{"formula": "MgHfMn2", "sg": "P1", "xc": "r²SCAN", "heat of formation [eV/atom]": -0.1}
{"formula": "LaScC₂", "sg": "C2/m, #12", "xc": "r²SCAN+rVV10", "heat of formation [eV/atom]": -0.3}
{"formula": "Ru₂FeAl", "sg": "Fm-3m, #225", "xc": "r²SCAN", "heat of formation [eV/atom]": -0.4}
{"formula": "Zn₂NiO₄", "sg": "P4₁22, #91", "xc": "r²SCAN+U", "heat of formation [eV/atom]": -1.3}
{"formula": "VRhGa₂", "sg": "P4/mmm, #123", "xc": "r²SCAN", "heat of formation [eV/atom]": -0.4}
{"formula": "YZn4Ge2", "sg": "P-3m1", "xc": "r²SCAN", "heat of formation [eV/atom]": -0.3}
{"formula": "Cu₅RuO₄", "sg": "P-1, #2", "xc": "r²SCAN", "heat of formation [eV/atom]": -0.6}
{"formula": "Ti₂NbC₂", "sg": "R-3m, #166", "xc": "r²SCAN", "heat of formation [eV/atom]": -0.8}
{"formula": "RhVOF₄", "sg": "P-1, #2", "xc": "r²SCAN+U", "heat of formation [eV/atom]": -2.4}
{"formula": "RhZrSbSe₅", "sg": "Pm, #6", "case": "no spin", "xc": "r²SCAN+rVV10", "heat of formation [eV/atom]": -0.8}
{"formula": "TiTaF7", "sg": "Imma", "xc": "r²SCAN+U+rVV10", "heat of formation [eV/atom]": -3.4}
{"formula": "Mn₃MoN₄", "sg": "P6₃/mmc, #194", "xc": "r²SCAN", "heat of formation [eV/atom]": -0.6}